{"compound": "an interstitial O2 molecule in amorphous InGaZnO4 of low density (5.53 g/cm³)", "system": "at a site beside a void where it rests at charge 0 as a triplet O2 molecule, with O bonded to no metal, and O bonded to Zn at 2.28 Å", "method": "DD-PBE0", "remark": "a learned potential made the glass; not checked against measurements, and a related check on crystals missed; one site in one model", "transition level ε(2-/0) measured down from the CBM [eV]": 0.93, "transition level ε(-/0) measured down from the CBM [eV]": 1.28, "transition level ε(2-/-) measured down from the CBM [eV]": 0.58}